First-principles data

formula & symmetry & theory & calculated band gap [eV] & measured \\
\hline
BAs & R-3m & B3PW91 & 1.36 & BAs (zincblende, F-43m): band gap = 1.82 eV \\
AgI$_6$InNaY & R3 & v2-sregTM & 2.53 & - \\
BaGe$_2$Rh$_3$ & P6/mmm & LDA & 0.00 & - \\
rhombohedral aluminium carbide & - & WC & 1.27 & band gap = 3.0 eV (approximate value) \\
Ba$_2$InO$_4$ & I4/mmm & r2SCAN+SOC & 0.00 & - \\
Nb2VC3 & P4/mmm & HSE06 & 0.00 & - \\
Ga$_2$PbS$_2$Se$_2$ & Cccm & HSE06 & 2.92 & - \\
Rb2MoI4Br2 & I4/mmm & HSE06 & 0.00 & - \\